Computed values

Compound	Space group	Case	Method	Remark	Result
cubic In$_2$O$_3$	-	H-O pair (H$_{\mathrm{i}}$–O$_{\mathrm{i}}$), energetically preferred configuration in each charge state	HSE06 hybrid DFT	not checked against measurements	relaxation volume in charge state -1 with the Fermi level at the valence band maximum 12.1 Å^3; relaxation volume in charge state -1 with the Fermi level at the conduction band minimum 6.1 Å^3; dΔE_f/dε for (001) in-plane biaxial strain (positive in tension), q = -1, ε$_F$ = 0 at the VBM -132 meV/%; rate of change of the formation energy with uniaxial-stress tensile strain along [110], q = -1, Fermi energy at the valence band edge, lowest value over orientations -77 meV/%; max. dE_f/dε over orientations (uniaxial stress ∥ [110], tensile ε > 0, q = -1, E$_F$ = E$_{VBM}$) -12 meV/%
BN	F-43m	vacancy of N, in its lowest form at each charge	HSE06 hybrid DFT	not checked against measurements	Ω$_{rel}$ at q = 0 -1.3 Å^3; minimum dE_f/dε over defect orientations for biaxial tensile strain in the (001) plane, charge state 0 -27 meV/%; largest (most positive or least negative) strain derivative of the formation energy among defect orientations, (001) biaxial tension, q = 0 207 meV/%; rate of change of the formation energy with uniaxial-stress tensile strain along [110], q = 0, lowest value over orientations -14 meV/%; dE_f/dε for uniaxial stress ∥ [110] (ε > 0 in tension, q = 0, max. over orientations) 104 meV/%
monoclinic HfZrO$_4$	Pc, #7	interstitial P (P$_{\mathrm{i}}$), alloy with ordered site occupancies, in the most stable geometry found along its diffusion pathway	r2SCAN meta-GGA	a rival form or path lies close; not checked against measurements	relaxation volume in charge state -1 with the Fermi level at the valence band maximum 17.3 Å^3; relaxation volume in charge state -1 with the Fermi level at the conduction band minimum 15.3 Å^3
TiSi2	Cmcm	off-center Pt on Ti's site	r2SCAN meta-GGA	-	relaxation volume in a 216-site supercell 7.6 Å^3; d$_{min}$(defect–Si) 2.30 Å; off-center displacement of the Pt defect atom 0.75 Å; Q$_{Bader}$(Pt), defect atom -1.62 e
4H-SiC	P63mc	interstitial O, in the lowest form on its migration path	r2SCAN meta-GGA	not checked against measurements	relaxation volume in charge state -2 with the Fermi level at the valence band maximum 10.3 Å^3; relaxation volume in charge state -2 with the Fermi level at the conduction band minimum 9.5 Å^3
monoclinic HfO$_2$	P2$_1$/c, #14	W-on-Hf substitution (W$_{\mathrm{Hf}}$), energetically preferred configuration in each charge state	HSE06 hybrid DFT	not checked against measurements	relaxation volume in charge state +1 with the Fermi level at the valence band maximum -4.5 Å^3; relaxation volume in charge state +1 with the Fermi level at the conduction band minimum -4.4 Å^3
monoclinic ZrO2	P21/c	interstitial H next to interstitial H, in its lowest form at each charge	r2SCAN meta-GGA	the pair may not be bound; not checked against measurements	relaxation volume in charge state +2 with the Fermi level at the valence band maximum -0.9 Å^3; relaxation volume in charge state +2 with the Fermi level at the conduction band minimum -0.6 Å^3; dΔE_f/dε for (001) in-plane biaxial strain (positive in tension), q = +2, ε$_F$ = 0 at the VBM -69 meV/%; strain derivative of the defect formation energy under uniaxial tension along [100], charge state +2, Fermi level at the VBM 61 meV/%
cubic ZrN	Fm-3m, #225	H bound to the N vacancy, H coordinated by 6 Zr	r2SCAN meta-GGA	rough, from a coarse k-mesh	relaxation volume 0.1 Å^3
GaN	-	Sc-on-Ga substitution (Sc$_{\mathrm{Ga}}$), energetically preferred configuration in each charge state	HSE06 hybrid DFT	not checked against measurements	Ω$_{rel}$ at q = 0 5.6 Å^3; slope of the defect formation energy versus biaxial strain in the (001) plane (tensile positive) for charge state 0 -134 meV/%; ∂E$_{form}$/∂ε for [100] uniaxial loading with free lateral relaxation, tensile strain positive, charge 0 -45 meV/%
cubic BAs	F-43m, #216	Co-on-B substitution (Co$_{\mathrm{B}}$), energetically preferred configuration in each charge state	HSE06 hybrid DFT	not checked against measurements	Ω$_{rel}$ at q = 0 11.9 Å^3; minimum dE_f/dε over defect orientations for biaxial tensile strain in the (001) plane, charge state 0 -251 meV/%; largest (most positive or least negative) strain derivative of the formation energy among defect orientations, (001) biaxial tension, q = 0 -121 meV/%; rate of change of the formation energy with uniaxial-stress tensile strain along [110], q = 0, lowest value over orientations -123 meV/%; dE_f/dε for uniaxial stress ∥ [110] (ε > 0 in tension, q = 0, max. over orientations) -59 meV/%
zinc-blende SiGe	F-43m	interstitial vanadium (V, which isn't a vacancy), an ordered alloy, in its lowest form at each charge	DD-r2SCAN	the spin is unsure; not checked against measurements	relaxation volume in charge state +1 with the Fermi level at the valence band maximum 9.6 Å^3; relaxation volume in charge state +1 with the Fermi level at the conduction band minimum 7.0 Å^3; lowest (most negative or least positive) strain derivative of the formation energy among defect orientations, (001) biaxial tension, charge state +1, Fermi level at the valence band maximum -79 meV/%; maximum dE_f/dε over defect orientations for biaxial tensile strain in the (001) plane, q = +1, E$_F$ at the VBM -62 meV/%; rate of change of the formation energy with uniaxial-stress tensile strain along [110], q = +1, Fermi energy at the valence band edge, lowest value over orientations -38 meV/%; max. dE_f/dε over orientations (uniaxial stress ∥ [110], tensile ε > 0, q = +1, E$_F$ = E$_{VBM}$) -30 meV/%
RuAl	Pm-3m	Al vacancy	r2SCAN meta-GGA	it's magnetic in only some functionals	relaxation volume in a 216-site supercell -5.1 Å^3; d$_{min}$(vacancy–Ru) 2.46 Å
cubic Al$_2$Sc	Fd-3m, #227	Al antisite on the Sc site (Al$_{\mathrm{Sc}}$)	r2SCAN meta-GGA	-	relaxation volume in a 96-site supercell -3.4 Å^3; Q$_{Bader}$(Al), antisite -0.01 e
AlN	-	As-on-Al substitution (As$_{\mathrm{Al}}$), energetically preferred configuration in each charge state	HSE06 hybrid DFT	not checked against measurements	relaxation volume in charge state -2 with the Fermi level at the valence band maximum 14.2 Å^3; relaxation volume in charge state -2 with the Fermi level at the conduction band minimum 0.2 Å^3; dΔE_f/dε for (001) in-plane biaxial strain (positive in tension), q = -2, ε$_F$ = 0 at the VBM -388 meV/%; rate of change of the formation energy with uniaxial-stress tensile strain along [100], q = -2, Fermi energy at the valence band edge, lowest value over orientations -157 meV/%; max. dE_f/dε over orientations (uniaxial stress ∥ [100], tensile ε > 0, q = -2, E$_F$ = E$_{VBM}$) -99 meV/%
cubic IrAl	Pm-3m, #221	missing Al atom (V$_{\mathrm{Al}}$)	r2SCAN meta-GGA	-	relaxation volume in a 216-site supercell -7.9 Å^3; d$_{min}$(vacancy–Ir) 2.60 Å
TiN	-	interstitial O (O$_{\mathrm{i}}$), at the lowest point of the migration energy curve	DFT (PBEsol)	not checked against measurements	relaxation volume 11.2 Å^3